intermetallic LaRhBi in P-62m
functional: r2SCAN
occupation n_5d per La atom: 2.1
band center ε_5d − E_F of occupied La states: -2.61 eV
occupation n_4f per La atom: 0.2
band center ε_4f − E_F of occupied La states: -1.90 eV
occupation n_4d per Rh atom: 8.4
band center ε_4d − E_F of occupied Rh states: -2.32 eV

intermetallic Ti5NbRu6 in Immm
functional: r2SCAN
avg. Bader charge (Ti): 1.45 e
avg. Bader charge (Nb): 1.17 e
avg. Bader charge (Ru): -1.40 e

Na4OsO5 (sodium osmium oxide) in I4
functional: r2SCAN
V/N: 12.1 A^3/atom

KCaCeBr6 in P-31c
functional: r²SCAN+U shifted to the HSE06 gap
index of refraction at 589 nm for light polarized perpendicular to the c-axis: 1.64
refractive index along the c axis at 589 nm: 1.62

intermetallic Mg5Zn in Cm
functional: r2SCAN
V/N: 20.8 A^3/atom

intermetallic CoPd2Cu in R-3m
functional: HSE06
computed band-gap energy: 0.00 eV

intermetallic Ba2Au3Ga in Fmmm
functional: r2SCAN
Fermi-level DOS projected onto Ba 5d orbitals (per eV per Ba atom): 0.65
Fermi-level DOS projected onto Au 5d orbitals (per eV per Au atom): 0.081
Fermi-level DOS projected onto Ga 4s orbitals (per eV per Ga atom): 0.058
Fermi-level DOS projected onto Ga 4p orbitals (per eV per Ga atom): 1.47

CuScW2O8 in P-1
functional: r2SCAN
electron DOS effective mass: 3.6 m_e
N_C (300 K): 1.7e+20 cm^-3
CB1–CB2 separation: 0.27 eV
effective mass of a hole (m*_h): 3.2 m_e
hole DOS effective mass: 3.0 m_e
effective density of states at the valence band edge at 300 K: 1.3e+20 cm^-3

Mn2WGe (manganese tungsten germanide) in Pmmm
functional: r2SCAN
absolute local spin moment on Mn including SOC: 2.95 Bohr magnetons

intermetallic Nb6FeCu in I4/mmm
functional: r²SCAN with spin–orbit coupling
iron orbital moment m_orb for S ∥ c: 0.050 Bohr magnetons
copper orbital moment m_orb for S ∥ c: 0.003 Bohr magnetons
Fe orbital magnetic moment (spin quantization axis along a): 0.052 Bohr magnetons
Cu orbital magnetic moment (spin quantization axis along a): 0.006 Bohr magnetons

NbSeS in P6_3mc
functional: r²SCAN+rVV10
electron DOS effective mass: 7.5 m_e
N_C (300 K): 5.1e+20 cm^-3
energy separation to the next conduction band of the same spin: 0.00 eV
effective mass of a hole (m*_h): 3.3 m_e
hole DOS effective mass: 8.6 m_e
effective density of states at the valence band edge at 300 K: 6.3e+20 cm^-3

intermetallic MgIrIn4 in I4/mcm
functional: r2SCAN
ratio of absorption cross-section to particle volume for a small sphere suspended in water at wavelengths of 400 to 700 nm: 12 μm²/μm³
ratio of absorption cross-section to particle volume for a small sphere suspended in water at wavelengths of 700 to 1350 nm: 6.1 μm²/μm³